Simulation summary

Compound & Symmetry & Case & Method & Remark & Result \\
\hline
AuPbTeF & P4/nmm & - & GGA-PBEsol & - & G$_{Hill}$ 22.18 GPa; isotropic Young's modulus in the Voigt–Reuss–Hill (VRH) scheme 59.81 GPa; elastic stiffness constant C$_{11}$ 105.5 GPa; elastic stiffness constant C$_{12}$ 50.57 GPa; elastic stiffness constant C$_{13}$ 55.24 GPa \\
Lu$_{2}$S$_{3}$ & Pnma, #62 & in the unit cell of Bi$_{2}$S$_{3}$ & HSEsol & - & calculated direct gap E$_{g}$,dir 2.639 eV \\
Cd$_{2}$SiGeP$_{3}$Bi & P1, #1 & - & HSE06 hybrid DFT & - & volume 24 Å^3/atom \\
Rh$_{4}$InAl$_{3}$ & P4/mmm, #123 & - & DFT-LDA & - & DOS within ~0.2 eV of E$_{F}$ 0.351 states/eV per atom \\
C$_{3}$H$_{20}$N$_{4}$O$_{10}$ & Fmm2, #42 & 2 GPa & HSE06+D3(BJ) & - & calculated electronic band gap 6.9 eV \\
Zn$_{2}$SnAs$_{3}$ & Cm, #8 & ordered Cm structure & GGA-PBEsol & - & DOS within ~0.4 eV of E$_{F}$ 0.366 states/eV per atom; relative energy E$_{rel}$ (reference: Cc ordering) 8.235 meV atom⁻¹ \\
ZrSnS$_{2}$Se$_{2}$ & C2/m, #12 & - & rVV10 & - & formation energy from the elements -0.9 eV per atom \\
MgTi$_{2}$B$_{6}$ & P6/mmm, #191 & - & PBEsol+DMFT & - & largest local d moment surviving at long times in the paramagnet 0.000 μ_B; largest instantaneous d-shell moment m$_{inst}$ 1.550 μ_B; quasiparticle mass renormalisation 1.078 \\
Li$_{3}$AuS$_{2}$ & R32, #155 & - & HSE06 hybrid DFT & - & calculated electronic band gap 3.9 eV \\
AlGaIn6N6Sb2 & Cm & - & GGA-PBEsol & - & DOS within ~0.4 eV of E$_{F}$ 0.204 states/eV per atom \\
Sc$_{6}$Cu$_{4}$AlIn & Pmmm, #47 & - & GGA-PBEsol & doubtful: it relaxed to a cell whose proportions differ from the given one's by over 8% & calculated electronic band gap 0.0 eV \\
LaMnIn5 & P4/mmm & +1% biaxial strain in the (100) plane, other dimensions held & rMS-RPBEl & - & DOS within ~0.2 eV of E$_{F}$ 0.546 states/eV per atom; spin polarization near the Fermi level -16.29 %; highest spin moment of any atom 3.431 μ_B \\